First-principles data

pristine Cu(111), bis(ethylcyclopentadienyl)ruthenium adsorbed on a full inhibitor layer of thiophene (bound by thiophene → C4H3S* + ½ H2; 4.7 per nm²), supercell area of 1.48 nm² / r2SCAN+rVV10 (remark: not checked against measurements) / ΔE_ads for the molecularly adsorbed state (negative = stable) -0.84 eV